Simulation summary

Within r2SCAN+rVV10, Zn0.8Sn0.2Ox glass (remark: a learned potential made the glass) is found to have a vibrational specific heat (harmonic, T = 100 K) of 0.215 J g⁻¹ K⁻¹, a vibrational specific heat (harmonic, T = 150 K) of 0.305 J g⁻¹ K⁻¹, a vibrational specific heat (harmonic, T = 200 K) of 0.373 J g⁻¹ K⁻¹, a vibrational specific heat (harmonic, T = 250 K) of 0.423 J g⁻¹ K⁻¹, a vibrational specific heat (harmonic, T = 300 K) of 0.458 J g⁻¹ K⁻¹ and a vibrational specific heat (harmonic, T = 400 K) of 0.501 J g⁻¹ K⁻¹.

Sb0.35Te0.3Se0.35 glass was studied in r2SCAN+rVV10 (remark: a learned potential made the glass), where its vibrational specific heat (harmonic, T = 500 K) equals 0.227 J g⁻¹ K⁻¹ and its vibrational specific heat (harmonic, T = 600 K) equals 0.228 J g⁻¹ K⁻¹.

Ag0.07Sb0.43Se0.5 glass was studied in r2SCAN+rVV10 (remark: a learned potential made the glass), where its vibrational specific heat (harmonic, T = 100 K) equals 0.197 J g⁻¹ K⁻¹, its vibrational specific heat (harmonic, T = 150 K) equals 0.223 J g⁻¹ K⁻¹, its vibrational specific heat (harmonic, T = 200 K) equals 0.234 J g⁻¹ K⁻¹, its vibrational specific heat (harmonic, T = 250 K) equals 0.240 J g⁻¹ K⁻¹, its vibrational specific heat (harmonic, T = 300 K) equals 0.243 J g⁻¹ K⁻¹ and its vibrational specific heat (harmonic, T = 400 K) equals 0.247 J g⁻¹ K⁻¹.

Within r2SCAN, non-crystalline Co0.65Si0.15B0.2 (remark: a learned potential made the glass) is found to have a vibrational specific heat (harmonic, T = 500 K) of 0.523 J g⁻¹ K⁻¹ and a vibrational specific heat (harmonic, T = 600 K) of 0.533 J g⁻¹ K⁻¹.

non-crystalline W–Ir–Ta (50 at.% W, 40 at.% Ir and 10 at.% Ta) was studied in r2SCAN (remark: a learned potential made the glass), where its vibrational specific heat (harmonic, T = 500 K) equals 0.132 J g⁻¹ K⁻¹ and its vibrational specific heat (harmonic, T = 600 K) equals 0.132 J g⁻¹ K⁻¹.

Within r2SCAN+rVV10, Ti0.68La0.32O1.84 glass (remark: a learned potential made the glass) is found to have a vibrational specific heat (harmonic, T = 500 K) of 0.594 J g⁻¹ K⁻¹ and a vibrational specific heat (harmonic, T = 600 K) of 0.614 J g⁻¹ K⁻¹.

amorphous Hf64Al36 oxynitride with 21% N was studied in r2SCAN+rVV10 (remark: a learned potential made the glass), where its vibrational specific heat (harmonic, T = 500 K) equals 0.384 J g⁻¹ K⁻¹ and its vibrational specific heat (harmonic, T = 600 K) equals 0.399 J g⁻¹ K⁻¹.

non-crystalline Co0.63Fe0.26B0.11 was studied in r2SCAN (remark: a learned potential made the glass), where its vibrational specific heat (harmonic, T = 100 K) equals 0.233 J g⁻¹ K⁻¹, its vibrational specific heat (harmonic, T = 150 K) equals 0.322 J g⁻¹ K⁻¹, its vibrational specific heat (harmonic, T = 200 K) equals 0.372 J g⁻¹ K⁻¹, its vibrational specific heat (harmonic, T = 250 K) equals 0.402 J g⁻¹ K⁻¹, its vibrational specific heat (harmonic, T = 300 K) equals 0.420 J g⁻¹ K⁻¹ and its vibrational specific heat (harmonic, T = 400 K) equals 0.441 J g⁻¹ K⁻¹.

amorphous Hf82Si18 oxide was studied in r2SCAN+rVV10 (remark: a learned potential made the glass), where its vibrational specific heat (harmonic, T = 100 K) equals 0.124 J g⁻¹ K⁻¹, its vibrational specific heat (harmonic, T = 150 K) equals 0.184 J g⁻¹ K⁻¹, its vibrational specific heat (harmonic, T = 200 K) equals 0.232 J g⁻¹ K⁻¹, its vibrational specific heat (harmonic, T = 250 K) equals 0.269 J g⁻¹ K⁻¹, its vibrational specific heat (harmonic, T = 300 K) equals 0.297 J g⁻¹ K⁻¹ and its vibrational specific heat (harmonic, T = 400 K) equals 0.334 J g⁻¹ K⁻¹.

Within r2SCAN+rVV10, Zn0.8Mg0.11Ga0.09O1.05 glass (remark: a learned potential made the glass) is found to have a vibrational specific heat (harmonic, T = 100 K) of 0.240 J g⁻¹ K⁻¹, a vibrational specific heat (harmonic, T = 150 K) of 0.344 J g⁻¹ K⁻¹, a vibrational specific heat (harmonic, T = 200 K) of 0.423 J g⁻¹ K⁻¹, a vibrational specific heat (harmonic, T = 250 K) of 0.479 J g⁻¹ K⁻¹, a vibrational specific heat (harmonic, T = 300 K) of 0.520 J g⁻¹ K⁻¹ and a vibrational specific heat (harmonic, T = 400 K) of 0.569 J g⁻¹ K⁻¹.

non-crystalline Co0.66Ti0.12B0.22 was studied in r2SCAN (remark: a learned potential made the glass), where its vibrational specific heat (harmonic, T = 100 K) equals 0.226 J g⁻¹ K⁻¹, its vibrational specific heat (harmonic, T = 150 K) equals 0.324 J g⁻¹ K⁻¹, its vibrational specific heat (harmonic, T = 200 K) equals 0.385 J g⁻¹ K⁻¹, its vibrational specific heat (harmonic, T = 250 K) equals 0.424 J g⁻¹ K⁻¹, its vibrational specific heat (harmonic, T = 300 K) equals 0.450 J g⁻¹ K⁻¹ and its vibrational specific heat (harmonic, T = 400 K) equals 0.480 J g⁻¹ K⁻¹.

Within r2SCAN+rVV10, amorphous Al56Hf44 oxynitride with 13% N (remark: a learned potential made the glass) is found to have a vibrational specific heat (harmonic, T = 100 K) of 0.136 J g⁻¹ K⁻¹, a vibrational specific heat (harmonic, T = 150 K) of 0.216 J g⁻¹ K⁻¹, a vibrational specific heat (harmonic, T = 200 K) of 0.285 J g⁻¹ K⁻¹, a vibrational specific heat (harmonic, T = 250 K) of 0.339 J g⁻¹ K⁻¹, a vibrational specific heat (harmonic, T = 300 K) of 0.382 J g⁻¹ K⁻¹ and a vibrational specific heat (harmonic, T = 400 K) of 0.438 J g⁻¹ K⁻¹.

non-crystalline Fe0.73Nb0.14Ta0.13 was studied in r2SCAN (remark: a learned potential made the glass; some cells are partly ordered), where its vibrational specific heat (harmonic, T = 500 K) equals 0.313 J g⁻¹ K⁻¹ and its vibrational specific heat (harmonic, T = 600 K) equals 0.316 J g⁻¹ K⁻¹.

Ta0.72Zr0.23Nb0.05O2.385 glass was studied in r2SCAN+rVV10 (remark: a learned potential made the glass), where its vibrational specific heat (harmonic, T = 100 K) equals 0.137 J g⁻¹ K⁻¹, its vibrational specific heat (harmonic, T = 150 K) equals 0.202 J g⁻¹ K⁻¹, its vibrational specific heat (harmonic, T = 200 K) equals 0.253 J g⁻¹ K⁻¹, its vibrational specific heat (harmonic, T = 250 K) equals 0.292 J g⁻¹ K⁻¹, its vibrational specific heat (harmonic, T = 300 K) equals 0.321 J g⁻¹ K⁻¹ and its vibrational specific heat (harmonic, T = 400 K) equals 0.359 J g⁻¹ K⁻¹.

Within r2SCAN, non-crystalline Fe0.89Ta0.11 (remark: a learned potential made the glass; some cells are partly ordered) is found to have a vibrational specific heat (harmonic, T = 100 K) of 0.199 J g⁻¹ K⁻¹, a vibrational specific heat (harmonic, T = 150 K) of 0.266 J g⁻¹ K⁻¹, a vibrational specific heat (harmonic, T = 200 K) of 0.299 J g⁻¹ K⁻¹, a vibrational specific heat (harmonic, T = 250 K) of 0.317 J g⁻¹ K⁻¹, a vibrational specific heat (harmonic, T = 300 K) of 0.328 J g⁻¹ K⁻¹ and a vibrational specific heat (harmonic, T = 400 K) of 0.339 J g⁻¹ K⁻¹.

non-crystalline Fe0.68Zr0.06B0.26 was studied in r2SCAN (remark: a learned potential made the glass), where its vibrational specific heat (harmonic, T = 100 K) equals 0.223 J g⁻¹ K⁻¹, its vibrational specific heat (harmonic, T = 150 K) equals 0.322 J g⁻¹ K⁻¹, its vibrational specific heat (harmonic, T = 200 K) equals 0.385 J g⁻¹ K⁻¹, its vibrational specific heat (harmonic, T = 250 K) equals 0.426 J g⁻¹ K⁻¹, its vibrational specific heat (harmonic, T = 300 K) equals 0.454 J g⁻¹ K⁻¹ and its vibrational specific heat (harmonic, T = 400 K) equals 0.486 J g⁻¹ K⁻¹.